Simulation summary

formula	symmetry	theory	Debye mean of the sound speeds [km/s]	highest sound speed in any direction [km/s]	lowest sound speed in any direction [km/s]	acoustic impedance of a polycrystal [MRayl]	least lattice thermal conductivity at 300 K by Cahill's model [W/(m K)]
Ti3O5	C2/m	r²SCAN+rVV10	4.82	10.39	3.69	35.8	1.44